{"compound": "α-cristobalite SiO2(101) with 4.9 × 10¹⁴ F atoms per cm²", "system": "ligand transfer F* + AlCl2(CH3) → Cl* + AlFCl(CH3), which hands Cl to a top Si atom (originally bonded to 3 O and 1 F), 1.63 nm² supercell", "method": "rev-vdW-DF2//r2SCAN+rVV10", "remark": "r2SCAN+rVV10 missed its lab check on barriers; a higher saddle may lie on the way", "ΔE‡ relative to the adsorbed state [eV]": 0.82, "apparent activation barrier relative to the separated reactants [eV]": 0.30, "reverse reaction barrier with the products still adsorbed [eV]": 0.16, "overall activation energy with desorption included, taken as the largest climb from any state to a later one [eV]": 0.82}
{"compound": "mono-H-terminated Si(100)-(2×1) (one H bonded to each dimer atom)", "system": "etch step (*Ge)2(*GeH)SiF + HF(g) + H2O(g) → (*Ge)2SiF2 + *GeH2 + H2O(g) (HF breaking the Si-Ge dimer bond, with H2O as the proton's relay; Ge in place of three of the site's Si neighbours), 1.18 nm² supercell", "method": "rev-vdW-DF2//r2SCAN+rVV10", "remark": "r2SCAN+rVV10 missed its lab check on barriers; a higher saddle may lie on the way; a lower path may exist; the saddle covers only a later part of the step", "ΔE‡ relative to the adsorbed state [eV]": 0.84, "apparent activation barrier relative to the separated reactants [eV]": 0.12}